DFT results

Q: What does detailed balance with unit sticking on r²SCAN+rVV10//rev-vdW-DF2 give for SiH3I/Cu(111) (remark: the same calculation in rev-vdW-DF2 missed its lab check on binding energies)?
A: The log10 of the desorption rate constant in s⁻¹ (200 °C) is 4.6, the log10 of the desorption rate constant in s⁻¹ (300 °C) is 6.6 and the log10 of the desorption rate constant in s⁻¹ (400 °C) is 8.0.

Task: estimate the detailed balance with unit sticking on optB88-vdW//rev-vdW-DF2 result for EtCpH adsorbed on Al-terminated RuAl(100) (EtCpH: 1-ethylcyclopentadiene) (remark: the same calculation in rev-vdW-DF2 missed its lab check on binding energies).
Answer: log10 of the desorption rate constant in s⁻¹ (200 °C) 2.1, log10 of the desorption rate constant in s⁻¹ (300 °C) 4.9 and log10 of the desorption rate constant in s⁻¹ (400 °C) 6.9

Task: estimate the detailed balance with unit sticking on optB88-vdW//rev-vdW-DF2 result for CpH on the Co/Si-terminated CoSi2(110) surface (remark: the same calculation in rev-vdW-DF2 missed its lab check on binding energies).
Answer: log10 of the desorption rate constant in s⁻¹ (200 °C) 3.2, log10 of the desorption rate constant in s⁻¹ (300 °C) 5.8 and log10 of the desorption rate constant in s⁻¹ (400 °C) 7.7

Task: estimate the detailed balance with unit sticking on optB88-vdW//rev-vdW-DF2 result for CH2CCH2 adsorbed on Ir(211) (remark: the same calculation in rev-vdW-DF2 missed its lab check on binding energies).
Answer: log10 of the desorption rate constant in s⁻¹ (200 °C) -12.0, log10 of the desorption rate constant in s⁻¹ (300 °C) -6.8 and log10 of the desorption rate constant in s⁻¹ (400 °C) -3.1

Q: What does detailed balance with unit sticking on optB88-vdW//rev-vdW-DF2 give for SiH3Cl surface species on a TaSi2(10-12) slab with silicon termination (remark: the same calculation in rev-vdW-DF2 missed its lab check on binding energies)?
A: The log10 of the desorption rate constant in s⁻¹ (200 °C) is 8.4, the log10 of the desorption rate constant in s⁻¹ (300 °C) is 9.9 and the log10 of the desorption rate constant in s⁻¹ (400 °C) is 10.8.

Task: estimate the detailed balance with unit sticking on optB88-vdW//rev-vdW-DF2 result for HCHO/Mo(111) (remark: the same calculation in rev-vdW-DF2 missed its lab check on binding energies).
Answer: log10 of the desorption rate constant in s⁻¹ (200 °C) -5.7, log10 of the desorption rate constant in s⁻¹ (300 °C) -1.7 and log10 of the desorption rate constant in s⁻¹ (400 °C) 1.0

Q: What does detailed balance with unit sticking on optB88-vdW//rev-vdW-DF2 give for a Ti(CH3)Cl3 adsorbate on γ-phase TiAl(110) with Al termination (remark: the same calculation in rev-vdW-DF2 missed its lab check on binding energies)?
A: The log10 of the desorption rate constant in s⁻¹ (200 °C) is -5.9, the log10 of the desorption rate constant in s⁻¹ (300 °C) is -1.7 and the log10 of the desorption rate constant in s⁻¹ (400 °C) is 1.3.

Task: estimate the detailed balance with unit sticking on rev-vdW-DF2 result for Co/Si-terminated CoSi(100) with adsorbed CH3C(CH3)NH (remark: this method missed its lab check on binding energies).
Answer: log10 of the desorption rate constant in s⁻¹ (200 °C) 0.8, log10 of the desorption rate constant in s⁻¹ (300 °C) 3.9 and log10 of the desorption rate constant in s⁻¹ (400 °C) 6.0

Q: What does detailed balance with unit sticking on r²SCAN+rVV10//rev-vdW-DF2 give for WF3 adsorbed on W(110) (remark: the same calculation in rev-vdW-DF2 missed its lab check on binding energies)?
A: The log10 of the desorption rate constant in s⁻¹ (200 °C) is -40.6, the log10 of the desorption rate constant in s⁻¹ (300 °C) is -30.4 and the log10 of the desorption rate constant in s⁻¹ (400 °C) is -23.2.

Task: estimate the detailed balance with unit sticking on rev-vdW-DF2 result for SiBrI3 on the Si-terminated (111) surface of C54-phase TiSi2 (remark: this method missed its lab check on binding energies).
Answer: log10 of the desorption rate constant in s⁻¹ (200 °C) 10.0, log10 of the desorption rate constant in s⁻¹ (300 °C) 11.2 and log10 of the desorption rate constant in s⁻¹ (400 °C) 12.0

Q: What does detailed balance with unit sticking on RPBE//rev-vdW-DF2 give for CH3CHNCH3 adsorbed on Al-terminated θ-CuAl2(001) (remark: the same calculation in rev-vdW-DF2 missed its lab check on binding energies)?
A: The log10 of the desorption rate constant in s⁻¹ (200 °C) is 6.8, the log10 of the desorption rate constant in s⁻¹ (300 °C) is 8.8 and the log10 of the desorption rate constant in s⁻¹ (400 °C) is 10.2.

Task: estimate the detailed balance with unit sticking on RPBE//rev-vdW-DF2 result for H2/Ru(10-15) (remark: the same calculation in rev-vdW-DF2 missed its lab check on binding energies).
Answer: log10 of the desorption rate constant in s⁻¹ (200 °C) 10.0, log10 of the desorption rate constant in s⁻¹ (300 °C) 10.7 and log10 of the desorption rate constant in s⁻¹ (400 °C) 11.1

Q: What does detailed balance with unit sticking on rev-vdW-DF2 give for MoOI4 surface species on a Mo3Si(110) slab with silicon termination (remark: this method missed its lab check on binding energies)?
A: The log10 of the desorption rate constant in s⁻¹ (200 °C) is -26.0, the log10 of the desorption rate constant in s⁻¹ (300 °C) is -18.3 and the log10 of the desorption rate constant in s⁻¹ (400 °C) is -12.8.

Q: What does detailed balance with unit sticking on r²SCAN+rVV10//rev-vdW-DF2 give for Al/Sc-terminated Al3Sc(111) with adsorbed CH3CH2CH2CH3 (remark: the same calculation in rev-vdW-DF2 missed its lab check on binding energies)?
A: The log10 of the desorption rate constant in s⁻¹ (200 °C) is 11.6, the log10 of the desorption rate constant in s⁻¹ (300 °C) is 12.2 and the log10 of the desorption rate constant in s⁻¹ (400 °C) is 12.6.

Task: estimate the detailed balance with unit sticking on optB88-vdW//rev-vdW-DF2 result for Al/Co-terminated CoAl(110) with adsorbed CH3C(CH2)CH3 (remark: the same calculation in rev-vdW-DF2 missed its lab check on binding energies).
Answer: log10 of the desorption rate constant in s⁻¹ (200 °C) 6.4, log10 of the desorption rate constant in s⁻¹ (300 °C) 8.4 and log10 of the desorption rate constant in s⁻¹ (400 °C) 9.8

Task: estimate the detailed balance with unit sticking on rev-vdW-DF2 result for Hf/N-terminated HfN(100) with adsorbed CH3CCH (remark: this method missed its lab check on binding energies; the program warned about an electronic state).
Answer: log10 of the desorption rate constant in s⁻¹ (200 °C) -0.5, log10 of the desorption rate constant in s⁻¹ (300 °C) 2.4 and log10 of the desorption rate constant in s⁻¹ (400 °C) 4.5

Task: estimate the detailed balance with unit sticking on rev-vdW-DF2 result for Al(N(CH3)2)2(EtCp) adsorbed on Al/Ni-terminated NiAl(110) (remark: this method missed its lab check on binding energies).
Answer: log10 of the desorption rate constant in s⁻¹ (200 °C) -5.4, log10 of the desorption rate constant in s⁻¹ (300 °C) -0.8 and log10 of the desorption rate constant in s⁻¹ (400 °C) 2.4

Q: What does detailed balance with unit sticking on r²SCAN+rVV10//rev-vdW-DF2 give for Rh(CH2CHCH2)(CO)2/Rh(211) (remark: the same calculation in rev-vdW-DF2 missed its lab check on binding energies; the slab's lower magnetic state isn't used)?
A: The log10 of the desorption rate constant in s⁻¹ (200 °C) is -33.7, the log10 of the desorption rate constant in s⁻¹ (300 °C) is -24.6 and the log10 of the desorption rate constant in s⁻¹ (400 °C) is -18.3.

Q: What does detailed balance with unit sticking on RPBE//rev-vdW-DF2 give for SiH2I2 bound to the Si-terminated (210) face of HfSi (unit cell with b < c < a) (remark: the same calculation in rev-vdW-DF2 missed its lab check on binding energies; some starts fell apart, so it may be short-lived)?
A: The log10 of the desorption rate constant in s⁻¹ (200 °C) is 7.7, the log10 of the desorption rate constant in s⁻¹ (300 °C) is 9.4 and the log10 of the desorption rate constant in s⁻¹ (400 °C) is 10.5.

Task: estimate the detailed balance with unit sticking on rev-vdW-DF2 result for NO surface species on an Al3Ti(110) slab with aluminum termination (remark: this method missed its lab check on binding energies).
Answer: log10 of the desorption rate constant in s⁻¹ (200 °C) -15.2, log10 of the desorption rate constant in s⁻¹ (300 °C) -9.6 and log10 of the desorption rate constant in s⁻¹ (400 °C) -5.6

Task: estimate the detailed balance with unit sticking on optB88-vdW//rev-vdW-DF2 result for AlH2Cp adsorbed on Al/Rh-terminated RhAl(110) (remark: the same calculation in rev-vdW-DF2 missed its lab check on binding energies; some starts fell apart, so it may be short-lived).
Answer: log10 of the desorption rate constant in s⁻¹ (200 °C) -12.8, log10 of the desorption rate constant in s⁻¹ (300 °C) -7.3 and log10 of the desorption rate constant in s⁻¹ (400 °C) -3.4

Task: estimate the detailed balance with unit sticking on r²SCAN+rVV10//rev-vdW-DF2 result for tmeda adsorbed on Ni-terminated δ-Ni2Si(100) (axes b < a < c) (tmeda: tetramethylethylenediamine) (remark: the same calculation in rev-vdW-DF2 missed its lab check on binding energies).
Answer: log10 of the desorption rate constant in s⁻¹ (200 °C) -9.2, log10 of the desorption rate constant in s⁻¹ (300 °C) -4.2 and log10 of the desorption rate constant in s⁻¹ (400 °C) -0.8

Task: estimate the detailed balance with unit sticking on r²SCAN+rVV10//rev-vdW-DF2 result for Mo(N(CH3)2)4 adsorbed on Mo/N-terminated β-Mo2N(001) (remark: the same calculation in rev-vdW-DF2 missed its lab check on binding energies; may include the slab's own magnetism).
Answer: log10 of the desorption rate constant in s⁻¹ (200 °C) -28.5, log10 of the desorption rate constant in s⁻¹ (300 °C) -19.6 and log10 of the desorption rate constant in s⁻¹ (400 °C) -13.4

Task: estimate the detailed balance with unit sticking on rev-vdW-DF2 result for CH3CH2I/Co(0001) (remark: this method missed its lab check on binding energies).
Answer: log10 of the desorption rate constant in s⁻¹ (200 °C) 5.3, log10 of the desorption rate constant in s⁻¹ (300 °C) 7.2 and log10 of the desorption rate constant in s⁻¹ (400 °C) 8.4